cubanite (CuFe2S3) (Pnma), element: Fe
functional: r2SCAN+U+V (U and V by linear response)
largest magnetic moment on any atom calculated with r2SCAN+U+V: 3.63 μ_B

NaCr2F6 (P1), element: Cr
functional: r2SCAN+U+V (U and V by linear response)
largest magnetic moment on any atom calculated with r2SCAN+U+V: 3.17 μ_B

CuCsF3 (I4/mcm), element: Cu
functional: r2SCAN+U+V (U and V by linear response)
largest magnetic moment on any atom calculated with r2SCAN+U+V: 0.79 μ_B

PdNiRb2F6 (R3m), element: Pd
functional: r2SCAN+U+V (U and V by linear response)
largest magnetic moment on any atom calculated with r2SCAN+U+V: 1.75 μ_B

scacchite (MnCl2) (R-3m), element: Mn
functional: r2SCAN+U+V (U and V by linear response)
largest magnetic moment on any atom calculated with r2SCAN+U+V: 4.56 μ_B

VReF6 (R-3), element: V
functional: r2SCAN+U+V (U and V by linear response)
largest magnetic moment on any atom calculated with r2SCAN+U+V: 2.29 μ_B

CrFe3Li4O8 (R-3m), element: Fe
functional: r2SCAN+U+V (U and V by linear response)
largest magnetic moment on any atom calculated with r2SCAN+U+V: 4.03 μ_B

Mn3Ba2As4 (Amm2), element: Mn
functional: r2SCAN+U+V (U and V by linear response)
largest magnetic moment on any atom calculated with r2SCAN+U+V: 4.41 μ_B

Re2V3F15 (C2), element: V
functional: r2SCAN+U+V (U and V by linear response)
largest magnetic moment on any atom calculated with r2SCAN+U+V: 2.27 μ_B

potassium chromite (R-3m), element: Cr
functional: r2SCAN+U+V (U and V by linear response)
largest magnetic moment on any atom calculated with r2SCAN+U+V: 2.53 μ_B

Cr3FeS6 (R3), element: Fe
functional: r2SCAN+U+V (U and V by linear response)
largest magnetic moment on any atom calculated with r2SCAN+U+V: 3.75 μ_B

perovskite KNiF3 (Pm-3m), element: Ni
functional: r2SCAN+U+V (U and V by linear response)
largest magnetic moment on any atom calculated with r2SCAN+U+V: 1.77 μ_B